crystal, space group, system, method, remark, result
amorphous SiO₂ surface model (OH coverage = 4.1 nm⁻²), -, "band of the Si-O stretch of OH bonded to Si (mixed with the motion of the slab's own bonds; bend of OH bonded to Si; the higher in wavenumber of 2 such; one mode per cell) at the reacting site after the step O-H* + O-Si(nPr)Cl2* → (O)2Si(nPr)Cl* + HCl (earlier: Si(nPr)Cl3 binds at O-H and loses Cl as HCl), A_cell = 1.5 nm²", rev-vdW-DF2, "one small patch, and a learned potential made the glass; the product may have lower forms", average bond length for the stretching mode 1.612 angstrom
clean AlN(101̄0), -, "surface N atom (bonded to 3 Al, and to Ge of the adsorbate; level with the adsorbate-free surface's top heavy atom) beside reacted GeH4 (split into GeH3 (on N) and H (on Al)), surface coverage 1.08 nm⁻²", r2SCAN on r2SCAN+rVV10 geometries, other products may be lower, "net Bader charge of the nitrogen atom in the ground state -2.11 e; final-state partial charge on N from Bader analysis, including the charge of the core hole -1.62 e"
interface-adjacent H interstitial at the coherent In₀.₅Ga₀.₅P/GaAs(001) heterointerface, -, "4.2 Å deep in GaAs (interface 1), coordination 1 As + 1 Ga in charge state +1, 1 Ga in charge state -1", r²SCAN, one site in one model; shallow levels aren't counted, energetically favoured charge state with EF at the top of the GaAs valence band 1 e; lowest-energy charge state with the Fermi level at the GaAs CBM -1 e
α-aluminium oxide, R3̄c, "N incorporated on the O sublattice paired with Y incorporated on the Al sublattice, charge +1, C1 symmetry, atom: the defect's N, with 1 O, 3 Al and 1 Y as neighbours", r²SCAN, -, "ωE (stiffest axis, all other atoms clamped) 740 cm-1; second-highest vibrational wavenumber from the single-atom partial Hessian (all other atoms frozen) 722 cm-1; lowest principal Einstein frequency of the atom with the rest of the lattice held fixed 642 cm-1"
hafnium dioxide, Pca2₁, "C incorporated on the O sublattice paired with a vacancy on the O sublattice, charge +3, spin 1/2, on the O site with 3 Hf at a mean 2.10 Å and the O site with 4 Hf at a mean 2.18 Å, about C1 symmetry, nucleus: O with 4 Hf at 2.12 to 2.32 Å, 2.77 Å from the atom with the most spin", r2SCAN on HSE06 geometries, the electron may be partly the host's own; in a test radical the isotropic part was over 25% off the all-electron value, ¹⁷O A_iso -17.0 MHz; ¹⁷O dipolar hyperfine coupling T (A∥ = a_iso + 2T) -5.20 MHz
amorphous In-Ga-Zn oxide (In:Ga:Zn = 1:1:4), -, "In atom (neighbours O at 2.10, 2.11, 2.12, 2.15 and 2.23 Å; nearest metal Zn at 2.98 Å; 4.83 Å from the defect) at an O vacancy holding one H (charge 0; as H on metal; the missing O was bonded to 1 Ga and 2 Zn; nearest metals Zn at 1.7 Å, Ga at 1.8 Å, Zn at 2.1 Å, Zn at 3.1 Å and Zn at 3.2 Å)", LAK on r2SCAN geometries, a learned potential made the glass; it may ionize in a larger cell; this form is never the stable one in HSE06, s-projected atomic spin population (PAW sphere) 0.004 electrons; spin-up minus spin-down p occupancy of the atom's PAW sphere 0.002 electrons; d component of the site-projected spin magnetisation (PAW sphere) 0.001 electrons
the reaction (CH3)2NNH2* → N(CH3)2* + NH2* on Mo(110) precovered with 2.3 (Cp) per nm², -, 1.75 nm² cell, harmonic transition-state theory on RPBE//rev-vdW-DF2, "may be too fast, as any rise to the separated fragments isn't counted; the reactant is unbound in this method, so this means little", log10 of the forward rate constant in s⁻¹ at 200 °C 10.5; log10 of the forward rate constant in s⁻¹ at 300 °C 11.0; log10 of the forward rate constant in s⁻¹ at 400 °C 11.4
4H-carborundum, P6₃mc, "Nb incorporated on the Si sublattice, 4H, Si(k) site, neutral charge state, 1 unpaired electron", r²SCAN, "rough, as its electronic state depends on the k-points; the force constants are rough", bond-stretching force constant k between Nb and its nearest C neighbor 14.2 eV/Å²; k_stretch(Nb–C) for the 2nd–3rd closest C atoms to Nb 12.0 eV/Å²; bond-stretching force constant k between Nb and its 4th closest C atom 10.1 eV/Å²
amorphous In-Ga-Zn oxide (In:Ga:Zn = 2:1:3), -, "Ga atom (bonded to 4 O at 1.87 to 1.94 Å), defect-free, quenched sample 4", r2SCAN with semicore states, such values missed their lab check; a learned potential made the glass, gallium-71 quadrupolar coupling C_Q 19.1 MHz
"Si(100)-(2×1), with one H on each dimer atom", -, "band of the symmetric C-H stretch of CH3 bonded to O (one mode per cell) at the reacting site after the step Si-H* + Hf(MeCp)2Me(OMe) → Si-Hf(MeCp)2(OMe)* + CH4, 1.2 nm² cell", rev-vdW-DF2, not checked against measurements; the product may have lower forms, IR intensity per cell from the dynamic dipole normal to the surface 9.7 km/mol
an extra Sc atom in fluorosilicate glass (SiOF) with 7% F, -, "charge 0, mean over cells' lowest sites", PBEsol on r2SCAN geometries, not checked against measurements; the glass is a bond-switching model, solution energy referenced to bulk Sc 1.03 eV; solution energy relative to an isolated Sc atom -3.50 eV
"bare Ge(100), with buckled dimers (p(2×2))", -, "surface Ge atom (bonded to 3 Ge, and to N of the adsorbate; 0.6 Å below the adsorbate-free surface's top heavy atom; one of 2 alike) beside intact adsorbed SiH(NMe2)3, coverage 0.78 per nm²", r2SCAN on r2SCAN+rVV10 geometries, -, "net Bader charge of the germanium atom in the ground state 0.24 e; final-state partial charge on Ge from Bader analysis, including the charge of the core hole 0.02 e; peak-to-peak variation of the initial-state germanium 3d5/2 shift among like atoms 0.12 eV"
β-gallia, -, "Li incorporated on the Ga sublattice, charge +1, spin 3/2, on the Ga site with 4 O at a mean 1.84 Å, about Cs symmetry, nucleus: Ga with 6 O at 1.93 to 2.06 Å, 2.03 Å from the atom with the most spin, mean of 2 alike", HSE, the ground state is unsure; the isotropic part lacks core polarization, smallest-magnitude principal value of the ⁶⁹Ga hyperfine tensor -20.8 MHz; middle principal value of A(⁶⁹Ga) by magnitude -21.1 MHz; gallium-69 hyperfine parameter along the principal axis of strongest coupling -21.7 MHz
amorphous In-Zn oxide (In:Zn = 5:1), -, "Zn atom (bonded to 4 O; 2.74 Å from the defect) at an O vacancy holding two H (charge +2; as one H on metal and a hydroxyl; the missing O was bonded to 2 In and 1 Zn; nearest metals Zn at 1.9 Å, In at 2.3 Å, In at 2.5 Å, Zn at 2.7 Å and In at 3.4 Å)", r²SCAN, such values missed their lab check; a learned potential made the glass, ⁶⁷Zn quadrupole coupling C_Q (eQV_zz/h) 16.9 MHz; η (EFG) 0.57
bare (111)-oriented Al, -, "band of the rock of CH3 bonded to N (the highest in wavenumber of 4 such; one mode per cell) at the reacting site after the step SiMe3(NMe2) → SiMe3* + NMe2*, A_cell = 1.1 nm²", GGA-PBEsol, such values missed their lab check in r2SCAN+rVV10; the product may have lower forms, harmonic normal-mode frequency 1212 cm-1
O-vacancy defect in low-density a-InGaZnO₄ (5.53 g cm⁻³), -, "N = 168 atoms, sample 3", HSE06 (relaxed in HSE06) + transition-state theory with r2SCAN prefactors, a learned potential made the glass; not checked against measurements; corrected for the glass's own relaxation, "log10 of the diffusion prefactor in cm²/s (charge +2, 100 to 400 °C) -1.6"